DFT results

Compound & Symmetry & Theory & Remark & Formation energy from the elements [eV atom⁻¹] \\
\hline
YGaN$_{2}$ & #156 & vdW-DF & doubtful: it includes the strain energy of another functional's geometry & -1.02 \\